Crystal  System  Theory  Remark  Molecular ΔE_ads (negative for binding) [eV]
amorphous SiO2 with 4.1 OH/nm²  bis(cyclopentadienyl)ruthenium adsorbed, 1.45 nm² periodic slab model  rev-vdW-DF2//r²SCAN+rVV10  not checked against measurements; one patch of a glass that a learned potential made; the slab has a lower form  -0.93
TiN(100) (clean surface)  (2,4-dimethylpentadienyl)(ethylcyclopentadienyl)ruthenium adsorbed on a full inhibitor layer of acetic acid (bound by AcOH → C2H3O2* + ½ H2; 5.6 per nm²), less one molecule per cell,, 1.78 nm² periodic slab model  rev-vdW-DF2//r²SCAN+rVV10  not checked against measurements  -1.01
amorphous Al2O3 with 7.2 OH/nm²  bis(ethylcyclopentadienyl)ruthenium adsorbed on a full inhibitor layer of ethanol (bound by EtOH + OH* → C2H5O* + H2O; 5.4 per nm²), 1.11 nm² periodic slab model  ωB97M-V//r²SCAN+rVV10  not checked against measurements; one patch of a glass that a learned potential made; the slab has a lower form  -0.90
pristine W(110)  Mo(CO)6 adsorbed on a full inhibitor layer of 1,3-dimethylimidazol-2-ylidene (bound by IMe → C5H7N2* + ½ H2; 3.4 per nm²), less one molecule per cell,, 1.48 nm² periodic slab model  optB88-vdW//r²SCAN+rVV10  not checked against measurements; the adsorbed molecule has taken so much charge that it has all but reacted  -3.54
pristine Mo(110)  dicarbonyl(methylcyclopentadienyl)(nitrosyl)molybdenum adsorbed on a full inhibitor layer of acetylacetone (enol) (bound by Hacac → C5H7O2* + ½ H2; 3.3 per nm²), 1.54 nm² periodic slab model  rev-vdW-DF2//r²SCAN+rVV10  not checked against measurements  -0.54
amorphous Si3N4 with 4.3 NH2 and 4.3 NH per nm²  (cyclopentadienyl)tris(dimethylamido)hafnium adsorbed on a full inhibitor layer of hexafluoroacetylacetone (enol) (bound by Hhfac + NH2* → C5HO2F6* + NH3; 1.7 per nm²), 1.16 nm² cell  rev-vdW-DF2//r²SCAN+rVV10  not checked against measurements; one patch of a glass that a learned potential made; the slab has a lower form  -0.58
bare Cu(111)  pentakis(dimethylamido)tantalum adsorbed, 0.88 nm² cell  r²SCAN+rVV10  crowded by its periodic images  -1.32
pristine Ru(0001)  (cyclopentadienyl)tris(dimethylamido)hafnium adsorbed on a full inhibitor layer of 3-hexyne (bound by hexyne → C6H9* + ½ H2; 3.2 per nm²), 1.57 nm² periodic slab model  r²SCAN+rVV10  not checked against measurements  -0.86
4H-SiC(0001), with one H on each top Si atom  aniline adsorbed, 0.98 nm² cell  HSE06-D3(BJ)//r²SCAN+rVV10  not checked against measurements; on the hexagonally stacked one of this polytype's two terraces  -0.58
model native oxide of Cu: Cu2O(100), bridging OH coverage 5.6 per nm²  tetrakis(dimethylamido)hafnium adsorbed on a full inhibitor layer of ethanol (bound by EtOH + OH* → C2H5O* + H2O; 5.6 per nm²), less one molecule per cell,, 1.43 nm² periodic slab model  optB88-vdW//r²SCAN+rVV10  not checked against measurements  -0.86
amorphous TiO2 with 4.1 OH/nm²  MoCl5 adsorbed on a full inhibitor layer of (dimethylamino)trimethylsilane (bound by SiMe3(NMe2) + H* → SiC3H9* + C2H7N; 3.4 per nm²), less one molecule per cell,, 1.46 nm² periodic slab model  optB88-vdW//r²SCAN+rVV10  not checked against measurements; one patch of a glass that a learned potential made  -1.03
amorphous HfO2 with 6.7 OH/nm²  pentakis(dimethylamido)tantalum adsorbed, 1.19 nm² periodic slab model  optB88-vdW//r²SCAN+rVV10  not checked against measurements; a lower, reacted state exists; one patch of a glass that a learned potential made  -1.41